DFT results

monoclinic Ga2O3, iridium on the gallium site (Ir_{Ga}), neutral defects on octahedrally coordinated Ga sites at 1×10²⁰ cm⁻³; PBEsol (partly with r²SCAN force constants) + T-matrix and Boltzmann transport (remark: the same calculation in r2SCAN missed its lab check; the longest shear waves are probably too slow); average phonon-defect relaxation rate 1/τ at 1 THz, mass mismatch only: 0.35 ns⁻¹